Computed values

Formula; Space group; Theory; Result
barium calcium magnesium fluoride Ba2CaMg3F12; No. 166; r2SCAN; "nearest-neighbour bond length d(Mg–F) 1.94 Å; nearest-neighbour bond length d(Ca–F) 2.43 Å; nearest-neighbour bond length d(Ba–F) 2.53 Å"
La2Cu2Ga intermetallic; No. 65; r2SCAN; "shortest Cu–Cu distance 2.54 Å; nearest-neighbour bond length d(Cu–Ga) 2.83 Å; nearest-neighbour bond length d(La–Cu) 3.08 Å"
ordered ZrTe0.5Se1.5; No. 12; r2SCAN+rVV10; "nearest-neighbour bond length d(Zr–Se) 2.67 Å; nearest-neighbour bond length d(Zr–Te) 2.90 Å"
W2Co5Ir intermetallic; No. 38; r2SCAN; "nearest-neighbour bond length d(W–Co) 2.49 Å; shortest Co–Co distance 2.51 Å; nearest-neighbour bond length d(Co–Ir) 2.51 Å"
Fr2GdF6; P-62m; r2SCAN; "nearest-neighbour bond length d(Gd–F) 2.28 Å; nearest-neighbour bond length d(Fr–F) 3.03 Å"
Cs2B12Br12; No. 148; r2SCAN+rVV10; "shortest B–B distance 1.78 Å; nearest-neighbour bond length d(B–Br) 1.95 Å; nearest-neighbour bond length d(Cs–Br) 3.55 Å"
Co2Ir intermetallic; No. 12; r2SCAN; nearest-neighbour bond length d(Co–Ir) 2.53 Å
niobium iridium boride NbIrB3; No. 63; r2SCAN; "shortest B–B distance 1.81 Å; nearest-neighbour bond length d(Ir–B) 2.18 Å; nearest-neighbour bond length d(Nb–B) 2.44 Å"